Calculated properties

## YZr2Pt2Rh in I4mm
PBEsol+DMFT results
maximum dynamically screened moment of a d shell in the paramagnetic state: 0.079 μ_B
largest unscreened (instantaneous) d-shell local moment: 1.234 μ_B
ratio of the quasiparticle effective mass to the band mass: 1.017

## CrB-type NbB
PBEsol+DMFT results
maximum dynamically screened moment of a d shell in the paramagnetic state: 0.000 μ_B
largest unscreened (instantaneous) d-shell local moment: 1.683 μ_B
ratio of the quasiparticle effective mass to the band mass: 1.068

## NiZrF6 in Fm-3m, biaxial ε∥ = +0.75%, (001) plane
PBEsol+DMFT results
maximum dynamically screened moment of a d shell in the paramagnetic state: 1.934 μ_B
largest unscreened (instantaneous) d-shell local moment: 1.952 μ_B

## ordered ZrTa0.5Nb0.5Ge in Immm
PBEsol+DMFT results
maximum dynamically screened moment of a d shell in the paramagnetic state: 0.000 μ_B
largest unscreened (instantaneous) d-shell local moment: 1.692 μ_B
ratio of the quasiparticle effective mass to the band mass: 1.023

## ZrVGe in I4/mmm
PBEsol+DMFT results
maximum dynamically screened moment of a d shell in the paramagnetic state: 0.233 μ_B
largest unscreened (instantaneous) d-shell local moment: 1.880 μ_B
ratio of the quasiparticle effective mass to the band mass: 1.234

## ordered SnMnS1.5Te0.5 in Pm
PBEsol+DMFT results
maximum dynamically screened moment of a d shell in the paramagnetic state: 4.721 μ_B
largest unscreened (instantaneous) d-shell local moment: 4.751 μ_B

## L12 Ni3Co in Pm-3m, +1.6% biaxial strain in the (001) plane
PBEsol+DMFT results
maximum dynamically screened moment of a d shell in the paramagnetic state: 1.430 μ_B
largest unscreened (instantaneous) d-shell local moment: 1.802 μ_B
ratio of the quasiparticle effective mass to the band mass: 3.073

## YV2Ge2 in I4/mmm
PBEsol+DMFT results
maximum dynamically screened moment of a d shell in the paramagnetic state: 0.228 μ_B
largest unscreened (instantaneous) d-shell local moment: 1.887 μ_B
ratio of the quasiparticle effective mass to the band mass: 1.264

## LiHfRhPb in F-43m
PBEsol+DMFT results
maximum dynamically screened moment of a d shell in the paramagnetic state: 0.040 μ_B
largest unscreened (instantaneous) d-shell local moment: 1.184 μ_B

## Fe2IrAu in C2/m
PBEsol+DMFT results
maximum dynamically screened moment of a d shell in the paramagnetic state: 2.593 μ_B
largest unscreened (instantaneous) d-shell local moment: 2.812 μ_B

## PdAuCuSn2 in P3m1
PBEsol+DMFT results
maximum dynamically screened moment of a d shell in the paramagnetic state: 0.006 μ_B
largest unscreened (instantaneous) d-shell local moment: 0.675 μ_B
ratio of the quasiparticle effective mass to the band mass: 1.005

## MgAl2TiO6 in R3, -1.2% [0001] uniaxial strain
PBEsol+DMFT results
maximum dynamically screened moment of a d shell in the paramagnetic state: 0.000 μ_B
largest unscreened (instantaneous) d-shell local moment: 1.156 μ_B

## RhIr7 in Fm-3m
PBEsol+DMFT results
maximum dynamically screened moment of a d shell in the paramagnetic state: 0.086 μ_B
largest unscreened (instantaneous) d-shell local moment: 1.278 μ_B
ratio of the quasiparticle effective mass to the band mass: 1.019

## VIr2Rh in P4/mmm, +2% biaxial strain in the (110) plane
PBEsol+DMFT results
maximum dynamically screened moment of a d shell in the paramagnetic state: 0.169 μ_B
largest unscreened (instantaneous) d-shell local moment: 1.837 μ_B
ratio of the quasiparticle effective mass to the band mass: 1.121

## BaCoSiO6 in P312
PBEsol+DMFT results
remark: not the ground state
maximum dynamically screened moment of a d shell in the paramagnetic state: 2.657 μ_B
largest unscreened (instantaneous) d-shell local moment: 2.957 μ_B

## Mn2RhIn in F-43m, in the Mn2CoIn lattice
PBEsol+DMFT results
maximum dynamically screened moment of a d shell in the paramagnetic state: 3.701 μ_B
largest unscreened (instantaneous) d-shell local moment: 3.838 μ_B

## ordered Ba1.5Sr0.5CuO2Se in I4mm
PBEsol+DMFT results
maximum dynamically screened moment of a d shell in the paramagnetic state: 0.016 μ_B
largest unscreened (instantaneous) d-shell local moment: 0.321 μ_B
ratio of the quasiparticle effective mass to the band mass: 1.001

## ScFeIn in I4mm
PBEsol+DMFT results
maximum dynamically screened moment of a d shell in the paramagnetic state: 0.818 μ_B
largest unscreened (instantaneous) d-shell local moment: 1.910 μ_B
ratio of the quasiparticle effective mass to the band mass: 2.377

## NiPd3Co4 in C222
PBEsol+DMFT results
maximum dynamically screened moment of a d shell in the paramagnetic state: 1.791 μ_B
largest unscreened (instantaneous) d-shell local moment: 1.938 μ_B

## SrFe2SiP in I4mm
PBEsol+DMFT results
maximum dynamically screened moment of a d shell in the paramagnetic state: 0.282 μ_B
largest unscreened (instantaneous) d-shell local moment: 1.688 μ_B
ratio of the quasiparticle effective mass to the band mass: 1.398

## MgCuF4 in P21/c
PBEsol+DMFT results
maximum dynamically screened moment of a d shell in the paramagnetic state: 0.971 μ_B
largest unscreened (instantaneous) d-shell local moment: 0.987 μ_B

## CaCuO2 in P4/mmm
PBEsol+DMFT results
maximum dynamically screened moment of a d shell in the paramagnetic state: 0.233 μ_B
largest unscreened (instantaneous) d-shell local moment: 0.793 μ_B
ratio of the quasiparticle effective mass to the band mass: 2.072

## Ta2W3Ti4 in P-3m1
PBEsol+DMFT results
maximum dynamically screened moment of a d shell in the paramagnetic state: 0.187 μ_B
largest unscreened (instantaneous) d-shell local moment: 1.619 μ_B
ratio of the quasiparticle effective mass to the band mass: 1.094

## Y2HfNbSi2 in P-4m2
PBEsol+DMFT results
maximum dynamically screened moment of a d shell in the paramagnetic state: 0.130 μ_B
largest unscreened (instantaneous) d-shell local moment: 1.742 μ_B
ratio of the quasiparticle effective mass to the band mass: 1.032